## HgZnAs4 in F222, orthorhombic
HSE06 with spin-orbit coupling results
calculated Eg: 0.22 eV

## ThRhSi3 in I4mm, tetragonal
r²SCAN results
volumetric mass density: 7.93 g/cm3
formation energy with respect to competing phases: -15 meV/atom
cohesive energy Ec: 5.91 eV per atom
DOS(EF): 0.31 per eV per atom

## BeTe in P63mc, hexagonal
full matrix elements in PBEsol, on HSE06's bands results
hole mobility calculated with full matrix elements: 620 cm²/(V s)

## BaAlH4Br in R3m, rhombohedral
r²SCAN results
volumetric mass density: 2.96 g/cm3
formation energy with respect to competing phases: 89 meV/atom
cohesive energy Ec: 3.03 eV per atom